Computed values

1. HgCaF₄ [Cmmm]: SevenNet-l3i5 (machine-learned potential) bulk modulus 61 GPa
2. CaSrAsI [Pmm2]: PET-OMAD-S (machine-learned potential) bulk modulus 21 GPa